DFT results

initial complex formed between IrCl(CO)2 and CH3OH in the gas phase before the oxidative-addition step that yields IrH(CH3O)Cl(CO)2, spin singlet by ωB97X-D3(BJ) → O-H bond length (bond that breaks during the reaction) 0.98 Å, O-H Mayer bond order (bond broken by the reaction) 0.91, Ir–O separation for the bond created by the reaction 2.14 Å, Ir-O Mayer bond order (bond formed by the reaction) 0.33, Ir–H separation for the bond created by the reaction 2.48 Å, Ir-H Mayer bond order (bond formed by the reaction) 0.00